[r2SCAN with HSE06 band edges] rhombohedral YOF, yttrium-site chromium, at the chemical-potential limit giving the lowest formation energy, Δμ(Cr) = 0 eV, Δμ(Y) = -3.71 eV (elemental references) (remark: not checked against measurements): formation energy with Fermi level at valence band top (charge -3) = 18.61 eV, formation energy with Fermi level in mid gap = 2.20 eV